Sc7TaPt2Pd4Zn2 (No. 160), far configuration
functional: HSE
density of states within about 0.4 eV of the Fermi level: 0.521 states/eV per atom

(100)-oriented Ag2Cu3 surface (No. 123), t_film = 6.9 Å
functional: HSE
calculated band gap: 0.00 eV

Sc2GeSb2Te7 (P-3m1), Bi substituting for Te (next to 3 Sc), 1 in 21
functional: r2SCAN+rVV10
remark: doubtful
substitution energy: 2.20 eV

(11-20)-oriented RaSr2S3 surface (No. 164), t_film = 8.7 Å
functional: r²SCAN
ionization potential: 4.17 eV

(10-10)-oriented MgZnSSe surface (No. 186), t_film = 6.9 Å
functional: HSE
ionization potential: 6.60 eV

SmNi4Sn2 (No. 140)
functional: r²SCAN
energy of formation: -0.35 eV per atom

Ti3AlC2 (P63/mmc), O substituting for C, 1 in 16
functional: HSE
substitution energy: -3.38 eV

Co2ZrGe2 (No. 139)
functional: r²SCAN
lattice constant a: 3.794 Å
lattice constant c: 9.982 Å
density: 8.191 g/cm³
mean distance to the nearest neighbour: 2.418 Å
shortest distance between two atoms: 2.286 Å

La3Pt2Cu4, (001) film, about 8 Å thick ({10-11} on the underlying hexagonal axes), with Au for the outermost Cu
functional: r²SCAN
density of states within about 0.2 eV of the Fermi level: 0.520 states/eV per atom

barium trisulfide (No. 41)
functional: PBEsol+D3
energy of formation: -1.34 eV per atom

KLiRhF6 (No. 149)
functional: SevenNet-0 (machine-learned potential)
bulk modulus: 26 GPa

CdHgSe2 (Cm), (010) surface, 10.8 Å film
functional: rev-vdW-DF2
remark: doubtful: it includes the strain energy of another functional's geometry
surface energy: 0.35 J/m²

(0001)-oriented VAu3 surface (No. 194), t_film = 6.9 Å
functional: PBEsol+DMFT
remark: not the ground state
largest lasting moment of a d shell in the paramagnet: 3.352 μB
largest instantaneous moment of a d shell: 3.495 μB

(101)-oriented V5Se4 surface (No. 87), t_film = 6.2 Å
functional: MACE-MPA-0 (machine-learned potential)
surface energy: 0.97 J/m²

TaMn2B4 (No. 71), point defect C_B (3-fold site), 1/20 substitution
functional: HSE
density of states within about 0.4 eV of the Fermi level: 0.203 states/eV per atom
spin polarisation near the Fermi level: 9.82 %
net spin moment of the cell: 26.42 μB
largest spin moment on one atom: 2.958 μB

(100)-oriented Ti5IrGa2 surface (No. 139), t_film = 4.5 Å
functional: MS1
remark: doubtful: it includes the strain energy of another functional's geometry
surface energy: 1.86 J/m²

MgS2 (R-3m)
functional: r²SCAN
volume: 20.4 Å³ per atom

ZrTi2TaN4 (No. 10), point defect Pb_Zr, 1/4 substitution
functional: PET-OMAD-S (machine-learned potential)
substitution energy: 7.54 eV

ordered PtSe1.8Te0.2 (No. 1), point defect Fe_Pt (site 5 of 5), 1/10 substitution
functional: GGA-PBEsol
density of states within about 0.4 eV of the Fermi level: 0.353 states/eV per atom
net spin moment of the cell: 0.000 μB
largest spin moment on one atom: 0.000 μB

(010)-oriented Na2ZnPH surface (No. 11), t_film = 9.9 Å
functional: HSE12
ionization potential: 4.60 eV

FrKI2 (No. 166)
functional: TPSS
remark: doubtful: it includes the strain energy of another functional's geometry
energy of formation: -1.61 eV per atom

Ba2Pd4AuSb3 (No. 115), neutral point defect V_Pd (site 1 of 3), 30-atom simulation cell, with respect to the elemental phases
functional: vdW-DF2
remark: doubtful: it includes the strain energy of another functional's geometry
defect formation energy: 0.32 eV

TiMnRuAl (No. 216)
functional: r²SCAN
remark: doubtful
lattice constant a: 6.107 Å

ordered Hf0.25Zr0.75S2 (No. 10), 2D sheet, 2-layer stack
functional: HSE03
ionization potential: 6.96 eV